DFT results

monoclinic Ir3FeRu (space group C2/m, #12); PBEsol+DMFT; theoretical Eg 0.0 eV
Sr2GeO4 (space group P21/c), Ru substituting for Ge, 1 in 4; DFT (PBEsol); substitution energy 4.2 eV
orthorhombic PtBa2Si (space group Amm2, #38), aluminum atom occupying a silicon lattice site (Al_Si), 1/8 substitution; HSE12s; density of states N(E) averaged over approximately EF ± 0.4 eV 0.517 states/eV per atom
tetragonal MnLiCsTe2 (space group I-4m2, #119), neutral vacant manganese site (Vac_Mn), 45-site supercell; DFT (r2SCAN) (remark: not the ground state); total spin magnetic moment of the cell 38 μ_B; maximum site-projected spin moment 4.519 μ_B
triclinic In2ZnCu2S5 (space group P1, #1), thallium atom occupying an indium lattice site (Tl_In) (site 1 of 2), 1/8 substitution; hybrid DFT (HSE06); theoretical gap between the highest occupied and lowest unoccupied levels 1.058 eV
rhombohedral Co2Ru5 (space group R-3m, #166); PBEsol+DMFT; long-time d-shell moment in the paramagnet (maximum over sites) 0.757 μ_B; maximum instantaneous local moment of a d shell 1.659 μ_B; QP mass enhancement 1.698
triclinic BiIrSr2O6 (space group P-1, #2); HSEsol (remark: not the ground state; doubtful); volume 14 Å^3/atom
Lu3Ru2Ge3 (space group Cmcm), (010) surface, 10.5 Å film; hybrid DFT (HSE06); theoretical Eg 0.0 eV
trigonal Rh3Y2Mg (space group P-3m1, #164), palladium atom occupying a rhodium lattice site (Pd_Rh) (next to 4 Mg and 4 Y), 1/18 substitution; DFT (r2SCAN); substitution energy -0.2 eV
cubic yttrium hexaboride (YB6) (space group Pm-3m, #221), nitrogen atom occupying a boron lattice site (N_B), 1/48 substitution; DFT (PBEsol) (remark: doubtful); substitution energy 1.9 eV
orthorhombic ZnCo2Sc (space group Cmcm, #63); MACE-MPA-0 (machine-learned potential); polycrystalline shear modulus in the Voigt-Reuss-Hill approximation 43.22 GPa; aggregate Young's modulus Y (VRH) 116.4 GPa; polycrystalline Poisson's ratio ν (Hill average) 0.347; polycrystalline longitudinal sound velocity 5.124 km/s; polycrystalline shear wave velocity 2.482 km/s; elastic-constant Debye temperature TD 348.7 K
MgZnS2 (space group P3m1), (11-20) surface, 7.8 Å film; HSE12; theoretical Eg 4.4 eV